| Formula | System | Method | Remark | Result |
|---|---|---|---|---|
| amorphous In-Ga oxide (In:Ga = 1:1) | O atom (bonded to 1 In and 2 Ga; 3.58 Å from the defect) at interstitial H (charge +1; as a hydroxyl; nearest metals In at 2.7 Å, In at 2.7 Å, Ga at 2.8 Å, In at 2.8 Å and In at 2.9 Å) | LAK on r2SCAN geometries | such values missed their lab check; a learned potential made the glass; includes a lasting rearrangement of the glass | ¹⁷O C_Q 4.94 MHz |
| isolated neutral Ne–Sb diatomic system | lowest electronic state found, head-on collision, by centre-of-mass energy | scalar-relativistic Hartree-Fock | not checked against measurements | minimum internuclear distance at a collision energy of 1 eV 2.401 Å; minimum internuclear distance at a collision energy of 3 eV 1.989 Å; minimum internuclear distance at a collision energy of 10 eV 1.533 Å; minimum internuclear distance at a collision energy of 30 eV 1.248 Å; minimum internuclear distance at a collision energy of 100 eV 0.982 Å; minimum internuclear distance at a collision energy of 300 eV 0.735 Å |